First-principles data

With r2SCAN+rVV10, we obtain for the band of the bend of OH bonded to Si (mixed with the rock of CH3 bonded to Si; Si-O stretch of OH bonded to Si; 2 modes per cell) on α-cristobalite SiO2(101) with OSi(CH3)3 and OH surface densities of 2.4 and 2.4 nm⁻², respectively (1.6 nm² surface cell) (remark: one of several forms of this termination; less sure, as it couples to atoms that were held) a contribution of the assigned motion to the band of 39 %.